{"formula": "AlN (aluminum nitride)", "case": "Ca at the Al position complexed with a N vacancy defect, charge -2, atom: Ca with 4 N at 2.22 to 2.96 Å and 1 Al at 2.82 Å, part of the defect", "xc": "PBEsol ΔSCF on r2SCAN geometries", "remark": "such values missed their lab check, which had only other elements", "core-level Ca 2p binding-energy shift (relative to Ca on Al's site at charge -1) [eV]": -1.09}
{"formula": "4H-SiC", "case": "Se at the C position, 4H polytype, charge 0, on the C site with 4 Si at 1.88 to 1.90 Å, atom: Se with 4 Si at 2.24 to 2.47 Å, part of the defect", "xc": "DFT (r2SCAN)", "Bader charge of Se (ground state) [e]": -1.41}
{"formula": "the reaction SiFI* → SiI* + F* on Co/Si-terminated CoSi2(110)", "xc": "harmonic transition-state theory on RPBE//rev-vdW-DF2", "log10 of the forward rate constant in s⁻¹ (200 °C)": 4.9, "log10 of the forward rate constant in s⁻¹ (300 °C)": 6.2, "log10 of the forward rate constant in s⁻¹ (400 °C)": 7.2, "log10 of the backward rate constant in s⁻¹ (300 °C, per site at unit coverages)": 3.9}
{"formula": "Pt(MeCp)Me3 adsorbed on Si(100)-(2×1), with one NH2 and one H on each dimer, and every NH2 on the same side of the row", "case": "undissociated, 0.85 molecules/nm²", "xc": "r2SCAN+rVV10", "remark": "not checked against measurements", "adsorption energy (negative if bound) [eV]": -0.67}
{"formula": "In-Ga-Zn oxide (amorphous, 3:2:1 metal atomic ratio)", "case": "Ga atom (with a share of the trapped electrons; neighbours O at 1.89, 1.90 and 1.93 Å; nearest metal Zn at 2.53 Å; 1.65 Å from the defect) at an O vacancy (charge 0; the missing O was bonded to 1 In, 1 Ga and 1 Zn; nearest metals Zn at 1.5 Å, Ga at 1.7 Å, In at 2.5 Å, In at 3.1 Å and Ga at 3.4 Å)", "xc": "DFT (r2SCAN)", "remark": "a learned potential made the glass", "gain of s electrons in the atom's sphere (relative to the same atom without the defect)": 0.10}
{"formula": "amorphous Ga-Zn oxide (Ga:Zn = 5:1)", "case": "Zn atom (bonded to 4 O; 3.94 Å from the defect) at interstitial H (charge -1; as a hydroxyl; nearest metals Ga at 2.4 Å, Ga at 2.5 Å, Ga at 2.9 Å, Ga at 3.0 Å and Ga at 3.2 Å)", "xc": "DFT (r2SCAN)", "remark": "such values missed their lab check; a learned potential made the glass; metals trap two of the electrons; includes a lasting rearrangement of the glass", "quadrupole coupling C_Q of ⁶⁷Zn [MHz]": -26.1, "field-gradient asymmetry η": 0.12}
{"formula": "hydroxyl-covered β-Ga₂O₃(010) surface bearing 5.8 terminal and 5.8 bridging OH groups nm⁻²", "case": "reaction O-SnCl3* + H2O → O-SnCl2(OH)* + HCl (co-reactant's ligand exchange; following O-H* + SnCl4 → O-SnCl3* + HCl; the grafted Sn is bonded to one O and two OH of the surface), 1.37 nm² simulation cell", "xc": "r2SCAN+rVV10", "remark": "the saddle covers only part of the step", "H-Cl distance at the transition state (a bond that the reaction forms) [Å]": 2.07, "Sn-O distance at the transition state (a bond that the reaction forms) [Å]": 2.26, "O-H distance at the transition state (a bond that the reaction breaks) [Å]": 0.99, "Sn-Cl distance at the transition state (a bond that the reaction breaks) [Å]": 2.95, "lower bound on the transition state's imaginary frequency [cm-1]": 87}
{"formula": "OH-terminated α-cristobalite SiO₂(101) with 4.9 single Si-OH groups per nm²", "case": "band of the Si-O stretch of OH bonded to Si (mixed with the motion of the slab's own bonds; 2 modes per cell) at the reacting site before the step O-HfI3* + H → O-HfI2* + HI (earlier: HfI4 binds at O-H and loses I as HI), slab model with a cell area of 1.6 nm²", "xc": "r2SCAN+rVV10", "remark": "such values missed their lab check in r2SCAN+rVV10", "harmonic wavenumber (intensity-weighted mean) [cm-1]": 953, "harmonic wavenumber with D in place of H [cm-1]": 935}
{"formula": "c-BAs", "case": "Si at the B position complexed with a B vacancy defect, charge -2, atom: As with 3 B at 2.07 Å, 2.0 Å from the defect", "xc": "PBEsol ΔSCF on r2SCAN geometries", "remark": "such values missed their lab check; one k-point can split like atoms by about 0.3 eV", "core-level As 3d binding-energy shift (relative to the perfect crystal) [eV]": -2.04}
{"formula": "Nb₄N₃ (niobium nitride)", "sg": "I4/mmm", "case": "hydrogen trapped by the niobium vacancy, lowest-energy Nb site, H with 5 Nb neighbours, energy includes V_Nb formation, referenced to gaseous H₂ and elemental Nb", "xc": "r2SCAN+rVV10 on rescaled r2SCAN geometries", "remark": "not checked against measurements", "solution energy (without zero-point energy) [eV]": 1.14, "solution energy (with zero-point energy from r2SCAN) [eV]": 1.15}
{"formula": "breaking of the In-O bond in a cluster model of In₂O₃, In(OH)₂(H₂O)-OIn(OH)₂(H₂O), on reaction with HF in the aqueous phase", "case": "pathway with the entering group first bound to the metal, at 1 M etchant with 3 more explicit waters", "xc": "PBE0-D3(BJ)/SMD//B3LYP-D4", "remark": "this method missed its lab check; the metal has fewer neighbors than in many solids, so may react far more easily than its film; the metal may hold too few waters; ωB97M-V's barriers on metals are below measured ones; forms with a further bridge, which can be much lower, were left out", "Gibbs energy barrier at 25 °C (largest rise from the reactants or any minimum reached first) [kJ/mol]": 38.4, "log10 of the Eyring rate per bond in s⁻¹ (25 °C, 1 mol/L of etchant)": 6.1}
{"formula": "bare Mo(110)", "case": "gain peak (mostly the umbrella of CH3 bonded to Si) in the infrared difference spectrum (after less before, reacting groups only, field normal to the surface, 20 cm-1 line width) of the step SiMe3(NMe2) → SiMe3* + NMe2*, 1.1 nm² cell", "xc": "r2SCAN+rVV10", "remark": "such values missed their lab check in r2SCAN+rVV10; the product may have lower forms", "harmonic wavenumber [cm-1]": 1232}
{"formula": "ScN (scandium nitride)", "sg": "Fm3̄m", "case": "(211)-oriented surface, slab thickness 15.6 Å, stepped termination, in-plane cell 6.36 Å × 7.79 Å", "xc": "DFT (r2SCAN)", "remark": "may depend on the slab's thickness; may be a surface state", "depth of the highest filled level below the vacuum level [eV]": 3.65}
{"formula": "extra Sr atom in organosilicate glass (SiCOH) with one methyl group to three Si", "case": "charge 0 e, most stable site in each amorphous cell, cell-averaged", "xc": "DFT (r2SCAN)", "remark": "this method missed its lab check; the glass is a bond-switching model", "distance from Sr to its nearest atom [Å]": 2.26}
{"formula": "sapphire (Al₂O₃)", "case": "C at the O position complexed with Si at the Al position, ground-state structure at each charge state q", "xc": "hybrid DFT (HSE06)", "remark": "not checked against measurements", "lowest principal value of the elastic dipole (positive if it expands the crystal) (charge -1, Fermi level at the valence band top) [eV]": 1.3, "middle principal value of the elastic dipole (positive if it expands the crystal) (charge -1, Fermi level at the valence band top) [eV]": 9.5, "highest principal value of the elastic dipole (positive if it expands the crystal) (charge -1, Fermi level at the valence band top) [eV]": 13.3}
{"formula": "tetragonal perovskite BaTiO₃", "case": "Sr at the Ti position", "xc": "hybrid DFT (HSE06)", "remark": "the perfect host is probably unstable at 0 K; the host's gap is unsure", "transition level above valence band (0/-2) [eV]": 0.73, "transition level below conduction band (0/-2) [eV]": 2.61}
{"formula": "amorphous indium zinc oxide with an atomic In:Zn ratio of 5:1", "case": "In atom (neighbours O at 2.13, 2.16, 2.21, 2.22, 2.25 and 2.29 Å; nearest metal Zn at 3.09 Å; 4.9 Å from the defect) at an O vacancy with one H 2.3 Å away (charge 0; as H on metal; the missing O was bonded to 3 In; the metals nearest to the vacant site are In at 1.9 Å, In at 2.1 Å, In at 2.2 Å, In at 2.9 Å and In at 3.3 Å)", "xc": "HSE06 on r2SCAN geometries", "remark": "a learned potential made the glass; it may ionize in a larger cell; this form is never the stable one in HSE06", "net s spin on the atom (in its PAW sphere) [electrons]": 0.003, "net p spin on the atom (in its PAW sphere) [electrons]": 0.002, "net d spin on the atom (in its PAW sphere) [electrons]": 0.001}
{"formula": "ZnInGaO₄ (zinc indium gallium oxide)", "sg": "R3m", "case": "Ti at the In position, ordered structure, +1 charge state", "xc": "HSE06 (partly with r2SCAN force constants) + T-matrix", "remark": "not checked against measurements; the defect's scattering is probably a little low; a charged defect's resonance can depend on the cell's size; the real, disordered material conducts heat much less well", "lowest resonant phonon-scattering frequency (sharp or broad, from the scattering phase shifts) [THz]": 2.6}
{"formula": "the product complex of the gas-phase protolysis TaH2Cp2I + HI → TaHCp2I2 + H2", "case": "singlet", "xc": "PBE0-D3(BJ)//ωB97X-D3(BJ)", "remark": "not checked against measurements", "enthalpy at 298 K relative to the separated reactants [kJ/mol]": -74.3}
{"formula": "orthorhombic Sb₂Se₃", "sg": "Pnma", "case": "C in an interstitial position", "xc": "r2SCAN+rVV10", "Bader charge of the C atom (defect charge +4) [e]": -0.77, "Bader charge of the C atom (defect charge +2) [e]": -0.70, "Bader charge of the C atom (defect charge -2) [e]": -1.20}
{"formula": "ferroelectric Pca2_1 ZrO₂(001) film sandwiched between W(110) electrodes under short-circuit conditions", "case": "8 cation planes thick, bcc W strained to fit the film, abrupt single-domain model, polarization counted from cubic fluorite, with 1/2 H added for each outermost cation at its top interface, polarized away from the top interface, at the interface that the polarization points away from", "xc": "r2SCAN+rVV10", "remark": "not checked against measurements", "greatest height of the film's O beyond its outermost cations [Å]": 1.42}
{"formula": "cubic BN (F-43m) with Se at 6.25% of the N positions and a dopant density of 5.3 × 10²¹ /cm³", "case": "periodic dopants in charge state q = 0, undoped lattice parameters from r2SCAN, w/o SOC", "xc": "TASK on r2SCAN geometries", "remark": "the same calculation in HSE06 missed its lab check", "optical effective mass of the electrons [m_e]": 0.457, "unscreened plasma energy [eV]": 4.00}
{"formula": "monoclinic ZrO₂", "case": "Nb at the Zr position complexed with H in an interstitial position, ground-state structure at each charge state q", "xc": "DD-r2SCAN", "remark": "not checked against measurements", "relaxation volume (charge -1, Fermi level at the valence band top) [Å³]": 1.1, "relaxation volume (charge -1, Fermi level at the conduction band bottom) [Å³]": 0.8}
{"formula": "dissociation of [Zn(CH₂N₅)(H₂O)₅]⁺ into [Zn(CH₂N₅)(OH)(H₂O)₃], H₂O and H⁺ in water", "case": "ligand, in any protonation state: 5-aminotetrazolate", "xc": "r2SCAN-D4/SMD//B3LYP-D4 with 12 explicit outer waters", "remark": "the same calculation in ωB97M-V/SMD missed its lab check; the method's mean absolute error on like measurements is 2.6 log units", "pKa at 25 °C": 4.3}
{"formula": "polar orthorhombic (Pca21) Hf0.5Zr0.5O2 with Mg on 3.12% of the cation sites and Ta on 6.25% of the cation sites", "case": "stress-free, one quasi-random Zr15Hf14Ta2MgO64 cell", "xc": "r2SCAN+rVV10", "mean static permittivity (at fixed strain)": 23.3, "static permittivity along the long axis a (at fixed strain)": 20.4, "static permittivity along b (at fixed strain)": 25.3, "static permittivity along the polar axis c (at fixed strain)": 24.3}
{"formula": "cubic Y2O3", "sg": "Ia-3", "case": "Ge on Y's site next to interstitial O, charge +2, spin 1/2, on the Y site with 6 O at a mean 2.28 Å, about C1 symmetry, nucleus: Y with 7 O at 2.23 to 2.54 Å, 2.26 Å from the atom with the most spin", "xc": "hybrid DFT (HSE06)", "net spin on the atom (in its Voronoi cell) [electrons]": -0.011, "net s spin on the atom (in its PAW sphere) [electrons]": -0.001, "net p spin on the atom (in its PAW sphere) [electrons]": -0.006, "net d spin on the atom (in its PAW sphere) [electrons]": -0.013, "net f spin on the atom (in its PAW sphere) [electrons]": -0.001}
{"formula": "Ru atom dissolved interstitially in amorphous Y₂O₃", "case": "charge q = -1, EF − E_VBM = Eg/2, mean of the per-cell minimum-energy sites", "xc": "PBEsol on r2SCAN geometries", "remark": "not checked against measurements; a learned potential made the glass; charge or spin leaves the guest in some cells; the glass settled further in some cells", "solution energy (against bulk Ru) [eV]": 4.88, "solution energy (against a free Ru atom) [eV]": -2.89}
{"formula": "the reaction CHCCHC* → 2 CHC* on Ni/Si-terminated NiSi(010) (axes b < a < c)", "xc": "RPBE//rev-vdW-DF2", "remark": "the surface itself rearranges", "activation barrier from the adsorbed reactant [eV]": 1.32}
{"formula": "In-Ga-Zn oxide (amorphous, 1:3:2 metal atomic ratio)", "case": "O atom (bonded to 2 In, 1 Ga and 1 Zn; to 1 In, 1 Ga and 1 Zn without the defect; 2.66 Å from the defect) at an O vacancy with one H 2.5 Å away (charge -1; as H on metal; the missing O was bonded to 2 In, 1 Ga and 1 Zn; the metals nearest to the vacant site are In at 1.8 Å, In at 1.9 Å, Ga at 2.3 Å, Zn at 2.5 Å and Zn at 3.7 Å)", "xc": "LAK on r2SCAN geometries", "remark": "such values missed their lab check; a learned potential made the glass; metals trap two of the electrons, and in HSE06 such forms are almost never as stable as charge +1", "quadrupole coupling C_Q of ¹⁷O [MHz]": -2.76}
{"formula": "MgF₂ (110)", "case": "ligand transfer F* + AlCl(CH3)2 → CH3* + AlFCl(CH3), which hands CH3 to a top Mg atom (originally bonded to 5 F), in-plane supercell area: 1.58 nm2", "xc": "r2SCAN+rVV10", "remark": "the saddle may be that of another motion", "zero-point correction to the activation barrier (from the adsorbed state) [eV]": -0.05, "zero-point correction to the transition-state energy (relative to the separated reactants) [eV]": 0.01}
{"formula": "HfSiO₄", "sg": "I4₁/amd", "case": "Bi at the Hf position, charge 0, spin 1/2, about D2d symmetry, nucleus: O with 1 Si at 1.62 Å and 2 Hf at 2.09 to 2.29 Å, 4.57 Å from the atom with the most spin, mean of 4 alike", "xc": "PBEsol on HSE06 geometries", "remark": "the sign means little, as η is near 1", "quadrupole coupling eQVzz/h of ¹⁷O [MHz]": -2.55}
{"formula": "vapor-phase ligand metathesis of MoO₂Br₂ with TiCl₄ giving MoO₂BrCl and TiBrCl₃", "xc": "transition-state theory with Eckart tunneling on PW6B95-D3(BJ)//ωB97X-D3(BJ)", "remark": "not checked against measurements; a lower saddle may exist", "log10 of the rate constant in cm³ molecule⁻¹ s⁻¹ (100 °C, high-pressure limit)": -18.5, "log10 of the rate constant in cm³ molecule⁻¹ s⁻¹ (200 °C, high-pressure limit)": -17.9, "log10 of the rate constant in cm³ molecule⁻¹ s⁻¹ (300 °C, high-pressure limit)": -17.4, "log10 of the rate constant in cm³ molecule⁻¹ s⁻¹ (400 °C, high-pressure limit)": -17.1}